NaLa2BiSeS (space group P-3m1) by rev-vdW-DF2 (remark: without spin-orbit coupling) => calculated energy gap 0.11 eV
LiNiGa2 (space group Fm-3m) by r2SCAN+rVV10 => calculated energy gap 0.00 eV
HgZn$_{4}$Te$_{5}$ (mercury zinc telluride) (space group R3m) by G0W0 with spin-orbit coupling => calculated energy gap 1.34 eV
MgPaCAs (space group P4/nmm) by HSE06 hybrid DFT => calculated energy gap 0.90 eV
CO$_{2}$ phase I by HSE06 hybrid DFT => calculated energy gap 8.73 eV
AgHg$_{2}$GaTe$_{4}$ (silver mercury gallium telluride) (space group Pmn2$_{1}$) by HSE06+D3 => calculated energy gap 0.77 eV
Na$_{2}$NiSi$_{17}$ (sodium nickel silicide) (space group Imma) by HSE06 hybrid DFT => calculated energy gap 0.00 eV
BaPbV2O7 (space group Cc) by DD-r2SCANH with spin-orbit coupling => calculated energy gap 4.96 eV